r²SCAN predicts that the (11-20) face of intermetallic TiTa2Ru4Al in #166 (slab thickness = 4.3 Å) has a surface energy of 2.55 J m⁻². HISS predicts that the (110) face of Sc4Te4Se in #12 (slab thickness = 7.5 Å) (remark: doubtful: it includes the strain energy of another functional's geometry) has a surface energy of 0.96 J m⁻². PET-OMat-S (machine-learned potential) predicts that the (11-20) face of Mg4Ir2GeSi in #187 (slab thickness = 10.5 Å) has a surface energy of 1.18 J m⁻². r²SCAN predicts that the (0001) face of MgCoO3 (magnesium cobalt oxide) in #148 (slab thickness = 13.5 Å) has a surface energy of 1.08 J m⁻². SevenNet-l3i5 (machine-learned potential) predicts that the (010) face of Sc3As2S in #71 (slab thickness = 8.0 Å) has a surface energy of 0.54 J m⁻². TM gives the (010) face of ytterbium(II) bromide in #60 (slab thickness = 8.1 Å) (remark: doubtful: it includes the strain energy of another functional's geometry) a surface energy of 0.41 J m⁻². PET-OMAD-S (machine-learned potential) gives the (001) surface of NbGe in P213 (7.6 Å film) a surface energy of 1.92 J m⁻². PET-MAD-S 1.6 (machine-learned potential) gives the (100) face of ordered InP0.5As0.5 in #31 (slab thickness = 10.6 Å) a surface energy of 0.64 J m⁻². PBEsol predicts that the (001) surface of RbK2H2F in I4/mmm (8.4 Å film) has a surface energy of 0.16 J m⁻². r2SCAN+rVV10 predicts that the (100) face of intermetallic RuNi4Al5 in #12 (slab thickness = 11.8 Å) has a surface energy of 2.34 J m⁻². r²SCAN predicts that the (110) face of intermetallic V2FeGa in #40 (slab thickness = 3.7 Å) has a surface energy of 2.30 J m⁻². TM gives the (100) face of Li2BaAs2 (lithium barium arsenide) in #139 (slab thickness = 6.7 Å) (remark: doubtful: it includes the strain energy of another functional's geometry) a surface energy of 1.01 J m⁻². HSE06 gives the (100) face of BeCdSe2 (beryllium cadmium selenide) in #33 (slab thickness = 13.5 Å) a surface energy of 0.34 J m⁻². LDA (VWN) predicts that the (001) face of Ti2Ge (titanium germanide) in #139 (slab thickness = 21.4 Å) (remark: doubtful: it includes the strain energy of another functional's geometry) has a surface energy of 1.75 J m⁻². r²SCAN predicts that the (11-20) face of intermetallic Pd2AuAgSn4 in #164 (slab thickness = 10.4 Å) has a surface energy of 0.87 J m⁻². PBEsol gives the (110) face of Cd4SnS5 (cadmium tin sulfide) in #139 (slab thickness = 10.9 Å) a surface energy of 0.31 J m⁻². vdW-DF2 gives the (001) face of Pb2RuBiO6 (lead ruthenium bismuth oxide) in #14 (slab thickness = 16.6 Å) (remark: not the ground state; doubtful: it includes the strain energy of another functional's geometry) a surface energy of 0.68 J m⁻². HSE06 gives the (010) face of zirconium dioxide in #12 (slab thickness = 7.4 Å) a surface energy of 1.44 J m⁻². In experiments on ZrO2 (amorphous), the mean surface energy is 0.7 J/m² (surface enthalpy, derived from experimental data). PBEsol gives the (110) face of intermetallic RhAuCu2 in #123 (slab thickness = 7.8 Å) a surface energy of 1.80 J m⁻². r²SCAN gives the (010) face of RbVCl6 (rubidium vanadium chloride) in #12 (slab thickness = 10.3 Å) a surface energy of 0.06 J m⁻². vdW-DF3-opt2 gives the (110) face of CsBiN (cesium bismuth nitride) in #12 (slab thickness = 9.2 Å) (remark: doubtful: it includes the strain energy of another functional's geometry) a surface energy of 0.28 J m⁻². rev-vdW-DF2 predicts that the (11-20) face of intermetallic SrHgPb in #186 (slab thickness = 7.5 Å) (remark: doubtful: it includes the strain energy of another functional's geometry) has a surface energy of 0.65 J m⁻². MS1 predicts that the (010) face of ordered Hf0.5Ti0.5Ni in #11 (slab thickness = 7.9 Å) (remark: doubtful: it includes the strain energy of another functional's geometry) has a surface energy of 2.27 J m⁻². vdW-DF-cx gives the (10-10) surface of CaNi2Ga in P63/mmc (10.6 Å film) (remark: doubtful: it includes the strain energy of another functional's geometry) a surface energy of 1.78 J m⁻².